Calculated properties

| Formula | Symmetry | Case | Theory | Remark | Result |
|---|---|---|---|---|---|
| PbCdTe2 | R-3m | - | PBEsol | - | volume per atom 30 Å^3/atom |
| ZrCuSi2 | P4/nmm | As substituting for Si (4-fold site), 1 in 16 | PBEsol | - | length of lattice vector a 3.674 Å; c-axis lattice parameter 9.000 Å; doped-site bond distance d_avg, averaged over the 4 nearest neighbours 2.461 Å; ΔV/V (per-atom volumes) 0.359 % |
| TiAl2 | - | (001)-oriented slab, with a thickness of about 12 Å | LDA | - | length of lattice vector a 3.894 Å; unit cell dimension b 3.894 Å; nearest-neighbor distance averaged over all atoms 2.685 Å; distance between the outermost atomic planes 10.20 Å |
| AlW2(001) | Fmmm | film 13.1 angstroms in thickness | BLYP | - | density of states N(E) averaged over approximately EF ± 0.2 eV 0.843 states/eV per atom |
| Ga4SbAs3 | P3m1 | neutral point defect v_Ga (site 4 of 4), calculated in a cell of 32 atoms | PBEsol | - | mean outward relaxation of the nearest neighbours around the defect -0.373 Å; maximum change in position of a host atom 0.412 Å |
| W4SeS7 | Cm | point defect P_S (site 5 of 7), with 14.3% phosphorus | PBE+D3(BJ) | - | length of lattice vector a 24.63 Å; unit cell dimension b 3.181 Å; c-axis lattice parameter 5.507 Å; doped-site bond distance d_avg, averaged over the 3 nearest neighbours 2.425 Å; ΔV/V (per-atom volumes) -1.083 % |
| tetragonal ZrOS | P4/nmm | neutral point defect v_O, vs. pure elements, 24 atoms/cell | PBE | - | defect formation energy 4.3 eV |
| sudburyite (PdSb) | P63/mmc | (10-10) surface, 10.7 Å film | PBE | - | surface energy per unit area 0.7 J m⁻² |
| Ca2MgNi3H9 | P-3m1 | - | MACE-MPA-0 (machine-learned potential) | - | VRH shear modulus G 50.93 GPa; aggregate Young's modulus Y (VRH) 129.5 GPa; highest Gamma-point phonon wavenumber of the calculated cell 1355 1/cm; enthalpy of mixing ΔH_mix from the R-3m end members CaNiH3 and MgNiH3 3.552 meV per atom; Poisson's ratio νH in the Hill approximation 0.271; polycrystalline P-wave velocity 6.525 km s⁻¹ |
| Pb4TeSe3 | Pm-3m | - | PBE | - | enthalpy of mixing ΔH_mix from the Fm-3m end members PbSe and PbTe 26.19 meV per atom |
| Zr3TiN2 | Amm2 | (010) surface, 15.4 Å film | r²SCAN | doubtful: it includes the strain energy of another functional's geometry | surface energy per unit area 2.3 J m⁻² |
| InGaS3 | R32 | - | SevenNet-l3i5 (machine-learned potential) | - | second-order elastic constant C44 10.29 GPa |